{"compound": "As2 Fe2 P1 Sb1", "space_group": "C2/m, no. 12", "method": "HSE", "remark": "doubtful: it includes the strain energy of another functional's geometry", "enthalpy of mixing ΔH_mix from the P2/m end members FeAsP and FeAsSb [meV atom⁻¹]": -16.86}